{"compound": "O interstitial (O_i) near the interface, o-Hf0.5Zr0.5O2(100) on a-SiO2", "system": "1.0 Å into the amorphous SiO2 from interface 2, bonded to 1 O at charge +2, bonded to 1 Hf + 1 Si at charge -2", "method": "HSE", "remark": "one site in one model; a metastable level; includes a wider rearrangement of the stack; the defect moves or rebonds away from this site; its depth differs with its charge; this method missed its lab check; includes rebonding", "Franck–Condon level for the +1 → +2 charge change, measured up from the VBM of orthorhombic Hf0.5Zr0.5O2 [eV]": -0.04, "relaxation energy after the vertical transition from charge +1 to +2 [eV]": 2.54, "offset ΔQ of the potential energy minima in the configuration coordinate diagram, +2/+1 [amu^½ Å]": 12.4}
{"compound": "pristine Cu(111) after an uptake of 6.1 O atoms nm⁻²", "system": "recoil ejection of CuO from the surface, kick along the outward normal to the group CuO as a whole with ligands that it shared with its neighbours, which has 9 Cu-Cu and 2 O-Cu bonds to the surface and whose Cu lies 1.13 Å below the highest atom, 0.66 nm² cell at 0 K", "method": "RPBE on r2SCAN geometries", "remark": "the same calculation in r2SCAN missed its lab check on differences between elements' cohesive energies", "neutral CuO removal energy at frozen geometry [eV]": 4.38}
{"compound": "pristine GaN(10-10)", "system": "band of the antisymmetric Si-C stretch of CH3 bonded to Si (mixed with the rock of CH3 bonded to Si; the higher in wavenumber of 2 such; 2 modes per cell) at the reacting site after the step SiMe3(NMe2) → SiMe3* + NMe2*, 1.0 nm² cell", "method": "GGA-PBEsol", "remark": "the product may have lower forms", "harmonic freq. (intensity-weighted avg.) [cm-1]": 663}
{"compound": "the reaction CH3CH2OH* → CH3CH2O* + H* on Ru(0001) precovered with 1.3 dmpd per nm²", "system": "1.59 nm² cell, dmpd: 2,4-dimethylpentadienyl", "method": "RPBE//rev-vdW-DF2", "remark": "the reactant is unbound in this method, so this means little", "ETS − EIS, with the adsorbed reactant as initial state [eV]": 0.71}
{"compound": "α-alumina", "space_group": "R-3c", "system": "F–Mg defect pair (F_O–Mg_Al), charge +1, spin 1/2, about C1 symmetry, nucleus: Al with 6 O at 1.83 to 1.98 Å, 1.88 Å from the atom with the most spin", "method": "PBEsol on HSE06 geometries", "remark": "HSE06, which gave the structure, may spread the hole too far", "aluminum-27 nuclear quadrupole coupling eQV_zz/h [MHz]": -2.24, "Voronoi spin population of the atom [electrons]": -0.004}
{"compound": "interstitial O near the interface of Al2O3 on GaN(0001)", "system": "3.8 Å into the amorphous Al2O3 from interface 1, the Ga face, (0001), of GaN against Al2O3, bonded to 2 Al + 1 Ga at charge 0, bonded to 2 Al + 1 Ga at charge -2", "method": "HSE", "remark": "one site in one model; the defect moves or rebonds away from this site", "net spin magnetic moment in charge state -1 [μ_B]": 1, "shortest bond length of the O atom, to Al, charge state -1 [Å]": 1.831, "IAO atomic charge of O for the defect in charge state -1 [e]": -0.81, "highest Hirshfeld atomic spin density, on O, q = -1 [μ_B]": 0.51}
{"compound": "SiH2I2(a) → SiHI2(a) + H(a) on Si-terminated t-WSi2(112) predosed to a coverage of 6.4 Br atoms/nm²", "system": "1.24 nm² cell", "method": "r2SCAN+rVV10//rev-vdW-DF2", "remark": "the same calculation in rev-vdW-DF2 missed its lab check on clean surfaces' barriers; the surface itself rearranges; the layer has a lower arrangement that the search missed; the layer rearranges into a higher form than its reference, and a lower one may exist", "ETS − EIS, with the adsorbed reactant as initial state [eV]": 1.87}
{"compound": "antiparallel bilayer of GaSe-type InTe in AbbA CbbC stacking", "system": "sites lettered from the bottom, anions in capitals", "method": "optB86b-vdW", "remark": "not checked against measurements; sensitive to the choice of valence shells", "ΔE relative to AbbA BaaB stacking [meV per unit cell]": -10.39, "van der Waals gap (distance between facing atomic planes) [Å]": 3.147}
{"compound": "added rhodium atom in amorphous SiO2 of low density", "system": "mean over cells' lowest sites", "method": "PBEsol on r2SCAN geometries", "remark": "not checked against measurements; the glass is a bond-switching model", "(+2/+1) level relative to the valence band maximum [eV]": 0.66, "(+1/0) level relative to the valence band maximum [eV]": 2.39, "acceptor ionization energy (0/−1) [eV]": 3.90}
{"compound": "α-cristobalite SiO2(101) slab with single (Q3) silanols at a coverage of 4.9 nm⁻²", "system": "O atom (in C3H7O2V; bonded to V) of the adsorbed product of the step O-VO(OiPr)2* + H → O-VO(OiPr)* + iPrOH (earlier: VO(OiPr)3 binds at O-H and loses OiPr as iPrOH), coverage 0.61 per nm²", "method": "r2SCAN+rVV10", "remark": "the product may have lower forms", "r(O-V) [Å]": 1.58, "height along the surface normal, measured from the adsorbate-free slab's topmost heavy atom [Å]": 2.2}
{"compound": "vacant O site near the interface of SiO2 on both polar faces of Al0.25Ga0.75N", "system": "3.0 Å into the amorphous SiO2 from interface 1, the metal face, (0001), of Al0.25Ga0.75N against SiO2, total charge 0, reaction: Si-Si + H2 → Si-H + H-Si", "method": "HSE06 + transition-state theory with a kT/h prefactor", "remark": "one path at one site in one model; an end point may not be fully relaxed; not checked against measurements", "base-10 logarithm of the zero-point-corrected forward rate in s⁻¹ at 125 °C": 6.3, "base-10 logarithm of the zero-point-corrected forward rate in s⁻¹ at 400 °C": 9.2, "common logarithm of the zero-point-corrected back-reaction rate in s⁻¹ at 125 °C": -10.1, "common logarithm of the zero-point-corrected back-reaction rate in s⁻¹ at 400 °C": -0.5}
{"compound": "CH3CH(CH)NCHCNC(CH3)CH3 on Co/Si-terminated CoSi2(110)", "method": "r2SCAN+rVV10//rev-vdW-DF2", "remark": "the same calculation in rev-vdW-DF2 missed its lab check", "reaction energy to form it from the gases CH4, NH3 and H2 [eV]": 7.96}
{"compound": "reaction Rh(acac)(cod)* → Rh(acac)* + cod* on Rh(111) precovered with 11.4 Al per nm²", "system": "1.57 nm² cell, acac: acetylacetonate, cod: 1,5-cyclooctadiene", "method": "optB88-vdW//rev-vdW-DF2", "remark": "the same calculation in rev-vdW-DF2 missed its lab check on clean surfaces' barriers; the layer has a lower arrangement that the search missed; the barrier may be far too high, as the path may not begin at the reactant's lowest pose; the saddle has no imaginary mode on a rigid slab; the surface itself rearranges; the search may have missed a lower arrangement of the layer; the clean surface's value is doubtful; it binds differently on the clean surface", "transition-state destabilization relative to the clean surface, both energies referenced to the gas (positive = less stable) [eV]": -2.15}
{"compound": "amorphous In-Zn oxide (In:Zn = 1:3)", "system": "O atom (bonded to 1 In and 3 Zn; 3.33 Å from the defect) at an O vacancy (charge 0; the missing O was bonded to 4 Zn; nearest metals Zn at 1.2 Å, Zn at 1.5 Å, Zn at 2.6 Å, Zn at 3.0 Å and Zn at 3.0 Å)", "method": "r²SCAN", "remark": "not checked against measurements; a learned potential made the glass; it may ionize in a larger cell; includes a lasting rearrangement of the glass; with the core hole its sign may differ", "O 1s XPS binding energy shift (initial-state approximation) referenced to the mean of all O sites in the defect-free film [eV]": 0.17, "defect-induced initial-state shift in the O 1s binding energy of the same atom [eV]": -0.05}
{"compound": "divanadium nitride (V2N)", "space_group": "P-31m", "system": "solute Mo atoms, rich limits set by the pure elements or spontaneous vacancies, ignoring other compounds", "method": "PBEsol on r2SCAN geometries", "remark": "the same calculation in r2SCAN missed its lab check; this route is in doubt", "activation energy for V-vacancy-mediated diffusion at equilibrium under V-rich conditions, referenced to the most stable site [eV]": 5.51, "activation energy for V-vacancy-mediated diffusion at equilibrium under N-rich conditions, referenced to the most stable site [eV]": 3.82}
{"compound": "clean β-Si3N4(10-10) slab", "system": "surface Si atom (bonded to 3 N, and to C of the adsorbate; 0.5 Å above the adsorbate-free surface's top heavy atom; one of 2 alike) beside reacted AlMe3 (split into CH3Al (on N) and 2 × CH3 (on Si)), coverage 0.76 per nm²", "method": "r2SCAN on r2SCAN+rVV10 geometries", "remark": "other products may be lower", "Bader atomic charge q(Si) in the electronic ground state [e]": 3.02, "q_Bader(Si) with the core hole (hole charge included) [e]": 2.73, "highest minus lowest initial-state Si 2p3/2 core-level shift (CLS) among like atoms [eV]": 0.06}
{"compound": "amorphous Ga-Zn-O with Ga:Zn = 5:1", "system": "Ga atom (bonded to 4 O at 1.82 to 1.87 Å) (the lower in coupling of 2 such), defect-free, quenched sample 5", "method": "r2SCAN with semicore states", "remark": "such values missed their lab check; a learned potential made the glass", "NQCC C_Q for Ga-71 [MHz]": 11.3}
{"compound": "H2O on Mo(321) with 6.3 preadsorbed I atoms per nm²", "system": "1.11 nm² cell", "method": "optB88-vdW//rev-vdW-DF2", "remark": "the same calculation in rev-vdW-DF2 missed its lab check on clean surfaces", "binding energy to the surface (negative if bound) [eV]": -0.64, "adsorption energy difference from the bare surface (positive if weaker) [eV]": 0.21}
{"compound": "rhombohedral YOF", "space_group": "R-3m", "system": "Au on Y's site", "method": "DD-RSH-CAM", "remark": "this charge state isn't settled", "closest gold–oxygen distance, charge state -2 [Å]": 2.04, "off-center displacement of Au (charge state -2) [Å]": 0.86, "closest gold–oxygen distance, charge state -4 [Å]": 2.67, "off-center displacement of Au (charge state -4) [Å]": 1.06}
{"compound": "amorphous In-Zn-O with In:Zn = 1:2", "system": "In atom (with a share of the trapped electrons; neighbours O at 2.17, 2.20, 2.26 and 2.29 Å; nearest metal Zn at 2.76 Å; 2.33 Å from the defect) at an O vacancy holding one H (charge -1; as H on metal; the missing O was bonded to 2 In and 2 Zn; nearest metals Zn at 1.9 Å, In at 2.1 Å, In at 2.3 Å, Zn at 2.7 Å and Zn at 3.2 Å)", "method": "LAK on r2SCAN geometries", "remark": "such values missed their lab check, which had only other elements; a learned potential made the glass; it may ionize in a larger cell; metals trap two of the electrons, and in HSE06 such forms are almost never as stable as charge +1", "¹¹⁵In C_Q [MHz]": 294, "η (EFG)": 0.78}
{"compound": "zinc blende aluminum arsenide", "space_group": "F-43m", "system": "C–O defect pair (C_As–O_As), charge 0, Cs symmetry, local vibrational mode: the 5th highest of 12 found about its light atoms", "method": "r²SCAN", "remark": "further local modes may be missing", "harmonic wavenumber ν̃ [cm-1]": 452, "harmonic vibrational frequency with ¹⁸O substituted for ¹⁶O at the defect O atom [cm-1]": 434}
{"compound": "AsH3 adsorbed on hydroxylated wurtzite ZnO(0001) with 5.6 bridging OH per nm²", "system": "coverage 0.92 per nm², intact", "method": "HSE06-D3//r2SCAN+rVV10", "remark": "not checked against measurements; the slab has an unscreened polarization field", "ΔE_ads (negative means binding) [eV]": -0.47}
{"compound": "bare (0001)-oriented cobalt surface", "system": "C atom (in C5MoO5; bonded to O and Mo, and to 2 Co of the surface) of the adsorbed product of the step Mo(CO)6 → Mo(CO)5* + CO*, coverage 1.19 per nm²", "method": "PBEsol ΔSCF on r2SCAN+rVV10 geometries", "remark": "its lab check passed, but had no case like this; the product may have lower forms", "C 1s binding energy (referenced to the Fermi level, calibrated to one measured line) [eV]": 285.63}
{"compound": "bare AlN(10-10)", "system": "F atom (bonded to Al of the surface; the higher in binding energy of 2 such) of reacted MoF6 (split into F4Mo (on Al and N) and 2 × F (on Al)), coverage 1.08 per nm²", "method": "HSE06 ΔSCF on r2SCAN+rVV10 geometries", "remark": "not checked against measurements; other products may be lower", "F 1s binding energy shift relative to F bonded to Mo in gas-phase MoF6 [eV]": -4.11}